Simulation summary

amorphous Si3N4, one Ne atom, at one cell's lowest site, centred 2.69 Å from the nearest atom of the undisturbed glass, closest contact Ne to N 2.72 Å by r²SCAN+rVV10 (remark: not checked against measurements; a learned potential made the glass) → solution energy E_sol (gas-phase reference, negative = bound) 0.07 eV, zero-point correction to the dissolution energy 0.03 eV
H* + SiF* → Si* + HF* on Rh(211) by RPBE//rev-vdW-DF2 → ETS − EIS, with the reactants adsorbed separately as the initial state 1.88 eV
amorphous InGaZnO4 of low density (4.75 g/cm³), Ga atom (with a share of the trapped electrons; neighbours O at 1.84, 1.84 and 1.95 Å; nearest metal In at 2.68 Å; 1.63 Å from the defect) at an O vacancy (charge 0; the missing O was bonded to 1 In and 2 Ga; nearest metals In at 1.6 Å, Ga at 1.6 Å, Ga at 2.5 Å, Ga at 3.3 Å and Ga at 3.6 Å) by LAK ΔSCF on r²SCAN geometries (remark: not checked against measurements; a learned potential made the glass; includes a lasting rearrangement of the glass) → gallium 2p core-level binding energy minus its mean value in the film without defects -0.84 eV
Mo-doped β-Ga2O3 (C2/m, 8.33% of Ga sites substituted, 3.2×10²¹ cm⁻³), periodic neutral impurity centers, 6 O in the first coordination shell, pristine r2SCAN lattice vectors, non-SOC calculation by LAK on r²SCAN geometries (remark: not checked against measurements) → calculated mean energy of the second-lowest majority-spin impurity band in the gap (above the valence band edge) 2.65 eV, calculated bottom of the second-lowest majority-spin impurity band in the gap (above the valence band edge) 2.53 eV, calculated top of the second-lowest majority-spin impurity band in the gap (above the valence band edge) 2.74 eV, filling of the second-lowest majority-spin impurity band in the gap 100 %, share on Mo of the second-lowest majority-spin impurity band in the gap 79 %, proportion of the second-lowest in-gap impurity band localised on the neighbours of Mo (majority spin) 15 %
solid ruthenium formation via RuCl4(g) + 2/3 Al(CH3)3(g) → Ru(s) + 2/3 AlCl3(g) + 2 CH3Cl(g) by rev-vdW-DF2 (remark: this method missed its lab check, putting depositions too far uphill) → electronic energy of reaction -3.57 eV, free energy change of the reaction at 200 °C, 1 bar of each gas -3.91 eV, free energy change of the reaction at 300 °C, 1 bar of each gas -3.99 eV, free energy change of the reaction at 400 °C, 1 bar of each gas -4.06 eV
AlF2_ads on platinum (111) by rev-vdW-DF2 → Bader net charge Q_ads 0.67 e, adsorbate-induced work function change, one adsorbate per 1.29 nm² 0.57 eV, maximum harmonic vibrational wavenumber of the adsorbate 836 1/cm
a-SiO2 with 4.1 OH/nm², reaction O-H* + O-Ru(EtCp)* → (O)2Ru* + EtCpH (later ligand exchange; following O-H* + Ru(EtCp)(dmpd) → O-Ru(EtCp)* + Hdmpd; the grafted Ru is bonded to one O and one OH of the surface; dmpd = 2,4-dimethylpentadienyl), surface cell area 1.45 nm² by r²SCAN+rVV10 (remark: one patch of a glass that a learned potential made) → ZPE contribution to the activation energy -0.10 eV
bare CoSi2(111), ending in a Si-Co-Si trilayer, surface Si atom (bonded to 3 Co and Si, and to N of the adsorbate; 0.1 Å above the adsorbate-free surface's top heavy atom) beside intact adsorbed HfCp(NMe2)3, coverage 0.91 per nm² by RPBE ΔSCF on r²SCAN+rVV10 geometries (remark: its lab check passed, but had no case like this) → Si 2p3/2 XPS peak position on a Fermi-referenced binding-energy scale calibrated with one measured line 99.49 eV, Si 2p3/2 BE shift from the substrate signal -0.01 eV
the gas-phase protolysis Cu(iPr-amd) + N2H4 → Cu(NH2NH) + HiPr-amd, HiPr-amd: N,N'-diisopropylacetamidine, iPr-amd: N,N'-diisopropylacetamidinate by ωB97M-V//ωB97X-D3(BJ) (remark: this method missed its lab check on activation energies; the saddle lies below the separated products) → enthalpy of the singlet transition state relative to the separated reactants at 298 K -72.7 kJ mol⁻¹
(431) twin boundary in θ-CuAl2 by DFT (PBEsol) (remark: not checked against measurements) → grain boundary energy 0.500 J/m2
surface reaction CH3C(O)CHCHCHCH* + O* ⟶ CH3C(O)CHCCHCH* + OH* on the Ir(111) slab by optB88-vdW//rev-vdW-DF2 (remark: the same calculation in rev-vdW-DF2 missed its lab check) → ETS − EIS, with the reactants adsorbed separately as the initial state 1.40 eV
gas-phase reaction AlMe(OMe)2 → AlMe(OMe) + OMe by a collision-limit estimate on r²SCAN-D4//PBE0-D3(BJ) (remark: not checked against measurements) → log10 of an upper bound on the high-pressure rate constant in s⁻¹ at 200 °C -30.9, log10 of an upper bound on the high-pressure rate constant in s⁻¹ at 300 °C -22.2, log10 of an upper bound on the high-pressure rate constant in s⁻¹ at 400 °C -16.1
clean TiN(100) surface, reaction [C4H10N]* + Ru(tmm)(CO)3 → [C4H10N]Ru(tmm)(CO)2* + CO (Ru(tmm)(CO)3 = tricarbonyl(trimethylenemethane)ruthenium) at a full inhibitor layer of butylamine (bound by BuNH2 → C4H10N* + ½ H2; 5.6 per nm²), 1.78 nm² slab cell, gas phase at 10 Pa by transition-state theory on rev-vdW-DF2//r²SCAN+rVV10 (remark: not checked against measurements; from a constrained structure, not a true saddle; its electronic state is in doubt; the final products' energy is unknown; with estimated vibrations) → log10 of the site-normalised net rate (s⁻¹) at 150 °C, parallel reactions not considered -47.7, log10 of the site-normalised net rate (s⁻¹) at 250 °C, parallel reactions not considered -39.0, log10 of the site-normalised net rate (s⁻¹) at 350 °C, parallel reactions not considered -33.1
anatase TiO2 (space group I41/amd), interstitial Cu, with the pure elements as reservoirs by r²SCAN with HSE06 band edges (remark: a lower state may be missing; not checked against measurements) → defect formation energy at mid-gap -0.75 eV, ground-state defect charge for EF − EV = Eg/2 2 e
hafnium–tantalum neutral-atom pair in isolation, lowest-energy state found, ratio of the interatomic potential to the unscreened nuclear repulsion by scalar-relativistic r²SCAN (remark: not checked against measurements; lacks spin-orbit coupling, which matters here) → screening function at an interatomic distance of 1.8 Å 2.67e-05, screening function at an interatomic distance of 2 Å -4.94e-05, screening function at an interatomic distance of 2.2 Å -8.83e-05
the gas-phase reaction CH2CCHCCH → CH2CCCCH + H by CCSD(T)//PBE0-D3(BJ) → reaction enthalpy ΔrH at T = 298 K 349.7 kJ mol⁻¹
gas-phase dissociative ionization e⁻ + ZrCl(OMe) → Zr(OMe) + Cl⁺ + 2 e⁻ by r²SCAN-D4//ωB97X-D3(BJ) (remark: not checked against measurements; a ground state's spin is unsure) → reaction threshold energy from thermochemistry at 0 K 18.41 eV
Ga-Nb co-doped m-HfO2 (P21/c), 12.5 cat% Ga and 12.5 cat% Nb, cell and ions relaxed to zero stress, single Hf24Ga4Nb4O64 SQS cell by r²SCAN+rVV10 (remark: not checked against measurements) → calculated Eg (counting any defect levels) 3.32 eV
Cd-doped zinc-blende ZnO (4.17% of cations replaced), cell and ions relaxed to zero stress, single Zn46Cd2O48 SQS cell by r²SCAN+rVV10 (remark: not checked against measurements) → energy relative to the wurtzite-type (B4) structure 17.6 meV per formula unit
L12 Al3Sc, substitutional Si on the Al site by RPBE (remark: not checked against measurements) → V_rel -3.4 Å^3, biaxial strain coefficient of the defect formation energy ((001) plane, tensile positive), lowest value over all orientations 20 meV/%, upper bound over defect orientations of the formation energy change per unit tensile biaxial strain in the (001) plane 43 meV/%, strain derivative of the defect formation energy for uniaxial stress along [100] (tensile strain positive), minimum over defect orientations -1 meV/%, highest slope of formation energy vs. tensile strain among defect orientations, uniaxial stress along [100] 18 meV/%
amorphous phase of In-Ga-Zn-O with 2:3:1 cation stoichiometry, Ga atom (bonded to 4 O; 3.31 Å from the defect) at interstitial H (charge -1; as H on metal; nearest metals Ga at 1.6 Å, In at 2.2 Å, Ga at 3.0 Å, Zn at 3.0 Å and Ga at 3.3 Å) by LAK on r²SCAN geometries (remark: such values missed their lab check; a learned potential made the glass; usually not the lowest form at this charge; includes a lasting rearrangement of the glass) → ⁷¹Ga quadrupolar coupling constant C_Q 13.3 MHz
Ge dangling bond bonded to two Si atoms and one Ge atom near the interface between SiO2 and fully relaxed Si0.5Ge0.5(001), 0.9 Å into the Si0.5Ge0.5 from interface 1, total charge +1, reaction: Ge-H + H on an anion → bare Ge + H2 by HSE06 hybrid DFT (remark: one path at one site in one model; this method missed its lab check) → reverse reaction barrier 0.51 eV
wurtzite AlN (space group P63mc), Ge on N's site, net spin 1 μB at charge +4 and 2 μB at charge +3 by HSE06 hybrid DFT (remark: one charge is never the lowest (negative U); an unsure charge correction; such energies were too low in their lab check) → Eem for electron capture at q = +4 (vertical, if radiative) 3.02 eV, vertical photoionisation energy for hole release from charge state +4 2.58 eV
titanium–bismuth neutral-atom pair in isolation, lowest electronic state found, relative to the separated-atom limit by scalar-relativistic r²SCAN (remark: not checked against measurements; r2SCAN's free Ti atom has a configuration that isn't the lowest in CCSD(T); lacks spin-orbit coupling, which matters here) → interatomic potential energy U(r) at r = 1.1 Å 134.9 eV, interatomic potential energy U(r) at r = 1.2 Å 91.29 eV, interatomic potential energy U(r) at r = 1.3 Å 61.14 eV, interatomic potential energy U(r) at r = 1.4 Å 40.95 eV, interatomic potential energy U(r) at r = 1.5 Å 27.54 eV, interatomic potential energy U(r) at r = 1.6 Å 18.09 eV
wurtzite GaN (space group P63mc), Mn on Ga's site, charge 0, spin 2, about C3v symmetry, nucleus: Mn with 4 N at 1.91 to 2.01 Å, part of the defect and with the most spin by r²SCAN on HSE06 geometries → Voronoi atomic spin population ρ 3.702 electrons
gas-phase dissociative ionization e⁻ + GaMe2Cl → GaMe2 + Cl⁺ + 2 e⁻ by r²SCAN-D4//ωB97X-D3(BJ) (remark: not checked against measurements) → reaction threshold energy from thermochemistry at 0 K 17.72 eV
(Ca, Si)-codoped w-AlN with Ca on 8.33% and Si on 8.33% of cation sites, (0001)-oriented film at -2% biaxial strain, single Al40Ca4Si4N48 special quasirandom structure by DFT (PBEsol) (remark: not checked against measurements) → longitudinal sound velocity v33^D 10.57 km/s
ferroelectric o-phase (Pca21) Hf0.5Zr0.5O2 (111) layer between two grounded Ru (0001) contacts, 6 cation planes thick, ordered alloy, hcp Ru strained to fit the film, abrupt single-domain model, polarization counted from cubic fluorite, polarized from bottom to top, with one O vacancy just above cation plane 4 from the bottom (by its place in the cubic fluorite), on a site that is fourfold in the bulk, one per 45 Å², neutral cell by PBEsol on r²SCAN+rVV10 geometries (remark: not checked against measurements) → uncorrected E_form per vacancy with μ set by O2 at 0 K 5.99 eV
CH3Br adsorbed at the Al-terminated γ-TiAl(110) surface by rev-vdW-DF2 (remark: this method missed its lab check) → adsorption energy, with more negative values meaning stronger binding -0.37 eV, E_form (ref. CH4(g), HBr(g), H2(g)) 0.39 eV
zinc blende GaN with Er on 8.33% of the cation sites, stress-free, one quasi-random Ga44Er4N48 cell by r²SCAN+rVV10 → average QTAIM atomic charge of Ga 1.64 e, average QTAIM atomic charge of Er 1.91 e, average QTAIM atomic charge of N -1.66 e
ordered Hf0.5Zr0.5O2 (space group No. 7), Hf vacancy neighboring substitutional W on the Hf site, polar orthorhombic phase, Hf and Zr in alternate (001) planes, charge -2, atom: O with 1 W at 1.77 Å and 1 Zr at 2.29 Å, 1.8 Å from the defect by PBEsol ΔSCF on r²SCAN geometries (remark: such values missed their lab check) → O 1s core-level shift relative to the same site in the perfect crystal 0.64 eV, O 1s core-level shift with respect to the site-averaged pristine bulk value 0.41 eV
the reaction Ni(iPr-dad)2* → Ni(CH3CH(CH3)NCHCHNC(CH3)CH3)(iPr-dad)* + H* on Ni/Si-terminated NiSi(111), iPr-dad: 1,4-diisopropyl-1,4-diazabutadiene by RPBE//rev-vdW-DF2 (remark: the top lies below the separated reactants or products) → transition-state energy relative to the gas-phase reactant 0.75 eV